Computed values

We ran LAK on r2SCAN geometries on an In atom (bonded to 5 O; 3.92 Å from the defect) at an O vacancy holding one H (charge +1; as H on metal; the missing O was bonded to 3 In and 1 Zn; nearest metals In at 1.8 Å, In at 2.5 Å, In at 2.8 Å, In at 2.9 Å and Zn at 3.0 Å) in underdense amorphous InGaZnO$_4$ of density 5.53 g/cm³ (remark: such values missed their lab check, which had only other elements; a learned potential made the glass) and found that its C_Q (e²qQ/h) of ¹¹⁵In is 179 MHz.